Calculated properties

Crystal & Space group & System & Method & Calculated largest spacing between adjacent energy levels near the Fermi level [eV] & Calculated gap between the highest occupied and lowest unoccupied levels [eV] \\
\hline
triclinic KSnH & P-1 & arsenic substituting for tin (As_Sn), on 1 of 12 sublattice sites & r2SCAN+D3(BJ) & 0.406 & 0.000 \\
InGa7P8 & R3m & N substituting for P (site 8 of 8), 1 in 24 & HSE06 & 0.988 & 0.988 \\